At the GLLB-SC level, ordered AlP0.5As0.25Sb0.25 (Cm) (+3% uniaxial strain along [010]) shows a calculated minimum direct band gap of 1.814 eV. According to HSE06@PBE, Rh2O3(II)-type In2O3 (-3.6% uniaxial strain along [001]) has a calculated minimum direct band gap of 2.500 eV. In experiments on unstrained In2O3 (Ia-3), the optical gap is 3.7 eV.